We ran r2SCAN on orthorhombic HfAs2 in Pnma and found that its crystal density is 9.70 g/cm3, its formation energy with respect to competing phases is -29 meV per atom, its cohesive energy is 4.90 eV atom⁻¹ and its DOS(EF) is 0.09 per eV per atom. When Sn7Ge16WO48 in C2 is calculated with r2SCAN, the crystal density is 5.12 g/cm3, the formation energy with respect to competing phases is 97 meV per atom and the cohesive energy is 4.94 eV atom⁻¹.